First-principles data

[r2SCAN with HSE06 band edges] Y4Hf3O12 [P-1], Al on Hf's site, site 2i at 0.49 0.99 0.75 (remark: further charges may be stable): zero phonon line (electron capture at charge 0) = 4.78 eV, relaxation energy (electron capture at charge 0) = 1.51 eV, mean phonon energy (electron capture at charge 0) = 60 meV, lower bound on the Huang Rhys factor (electron capture at charge 0) = 25.0, classical barrier to nonradiative capture (electron capture at charge 0) = 1.77 eV, emission peak if radiative (electron capture at charge 0) = 3.27 eV
[r2SCAN with HSE06 band edges] Mg2C [Fm-3m], B substitutional on C (B_{C}): unpaired electrons (charge +2) = 3, unpaired electrons (charge +1) = 2, unpaired electrons (charge 0) = 1, unpaired electrons (charge -1) = 0.00
[r2SCAN] Bi4Ge3O12 [I-43d], self-trapped electron polaron: trapping energy = 0.43 eV, level below conduction band = 2.33 eV, distortion energy = 1.90 eV, hopping barrier = 0.43 eV
[DD-RSH-CAM] ZnCN2 [I-42d], N antisite on the Zn site (N_{Zn}): transition level above valence band (+3/+2) = 0.21 eV, transition level below conduction band (+3/+2) = 6.09 eV, transition level above valence band (+2/+1) = 0.87 eV, transition level below conduction band (+2/+1) = 5.43 eV, transition level above valence band (+1/0) = 1.98 eV, transition level below conduction band (+1/0) = 4.33 eV
[r2SCAN with HSE06 band edges] Y7LaO12 [C2/c], O vacancy (V_{O}), site 8f at 0.13 0.36 0.03: unpaired electrons (charge +2) = 0.00, unpaired electrons (charge +1) = 1, unpaired electrons (charge 0) = 0.00, unpaired electrons (charge -1) = 1, unpaired electrons (charge -2) = 2
[r2SCAN+rVV10] rock-salt CaTe [Fm-3m], (210) surface, ending in CaTe over CaTe: outer atoms move out from slab middle (Ca) = -0.20 Å, outer atoms move out from slab middle (Te) = 0.10 Å
[r2SCAN with HSE06 band edges] Mg3P2 [Ia-3], Si substitutional on P (Si_{P}), site 8a at 0 0 0, in the growth that favours it most: formation energy with Fermi level in mid gap = 1.50 eV
[r2SCAN] Co2TaAl [Fm-3m], neutral Ta vacancy, Ta-rich (remark: ends as Co on Ta's site beside a vacancy of Co): formation energy = 3.62 eV
[HSE06] novgorodovaite (Ca2(C2O4)Cl2·2H2O), Ca vacancy (V_{Ca}): transition level above valence band (0/-2) = 2.87 eV, transition level below conduction band (0/-2) = 2.39 eV
[r2SCAN] β-Y2Si2O7 [C2/m], (010) face, outermost layer Y, subsurface 2 O, from the bulk band edges: ionization potential = 5.52 eV
[HSE06] diamond-cubic Ge, F–H complex (F_{i}–H_{i}) (remark: shallow levels aren't counted): only stable charge = 0 e
[HSE06] AlPd2Hf2Sb [I-42d], Ge substitutional on Sb (Ge_{Sb}): transition level above valence band (0/-1) = 0.05 eV, transition level below conduction band (0/-1) = 0.64 eV
[r2SCAN with HSE06 band edges] BiIrSe [P213], As on Se's site, in the growth that favours it most: formation energy with Fermi level in mid gap = 0.54 eV
[r2SCAN] TaLiO3 [Pnma], (011) face, outermost layer O, subsurface half a plane of Li and TaO: outer atoms move out from slab middle (O) = -0.14 Å
[r2SCAN with HSE06 band edges] Si2ON2 [Cmc2_1], Au interstitial (Au_{i}) (remark: further charges may be stable): zero phonon line (hole capture at charge 0) = 3.58 eV, relaxation energy (hole capture at charge 0) = 0.98 eV, mean phonon energy (hole capture at charge 0) = 65 meV, lower bound on the Huang Rhys factor (hole capture at charge 0) = 15.0, classical barrier to nonradiative capture (hole capture at charge 0) = 1.73 eV, emission peak if radiative (hole capture at charge 0) = 2.60 eV
[r2SCAN] GaPt5P [P4/mmm], (001) face, outermost layer half a plane of P, subsurface 2 Pt: surface energy = 1.41 J/m2